HSE06 run on ZrNiSi (Imm2), neutral Zr interstitial, 24-atom cell, from the pure elements (remark: doubtful: it includes the strain energy of another functional's geometry) finished: formation enthalpy = 4.23 eV
GGA-PBEsol run on Au5Cu (P-62m), Li(Au) center (next to 9 Au and 3 Cu), 1 of 30 replaced finished: ΔE_sub = -1.16 eV
TPSS run on Sb2Si2O7 (C2/m) finished: atomic volume = 13.5 Å3/atom
r²SCAN run on In4AlP4As (Imm2) finished: a-axis lattice constant = 4.134 angstrom, b lattice parameter = 4.144 angstrom, c-axis length = 29.33 angstrom
HSE06 run on Mg2Cd3SSe4 (11-20) (R3m), d_slab = 6.3 Å finished: average nearest-neighbor distance = 2.525 angstrom, z_max − z_min of the slab's atomic positions = 4.689 angstrom, closest atom–atom distance = 2.384 angstrom
PET-OMat-S (machine-learned potential) run on CoRuCu10 (Cm) finished: G_Hill = 54.68 GPa, VRH Young's modulus = 146.6 GPa, maximum phonon frequency at Γ (simulation cell) = 261.1 cm⁻¹, CoCu5–RuCu5 mixing energy (Amm2 endmembers as reference) = 6.930 meV/atom, ν_H = 0.340, longitudinal wave velocity of the polycrystalline aggregate = 4.956 km/s
r²SCAN run on Ti3MoRuCo (P4mm), Fe(Mo) center, 1 of 4 replaced finished: ΔE_sub = -0.29 eV
HSE06 run on Pb8Se3TeS4 (Pm) (remark: doubtful: it includes the strain energy of another functional's geometry) finished: Pb8Se3Te5–Pb8Se3S5 mixing energy (P2/m endmembers as reference) = 12.56 meV/atom
r²SCAN run on BaHf4S8 (R-3m), Hf(i)[0] center, 26 atoms/cell finished: electronic density of states near the Fermi level (within about 0.4 eV) = 0.335 states/eV per atom
WC run on Zr2V3Pt (P63/mmc) (remark: doubtful: it includes the strain energy of another functional's geometry) finished: ΔE_f = -0.44 eV per atom
DD-r2SCANH run on Mg3CdZn2Se6 (Cm) finished: calculated widest DOS gap near the Fermi level E_F = 3.259 eV, calculated HOMO-LUMO energy gap ΔE_HL = 3.259 eV
optB86b-vdW+SOC run on Ni3Sn-type UPt3 (0001), d_slab = 9.9 Å (remark: doubtful) finished: work function φ = 4.55 eV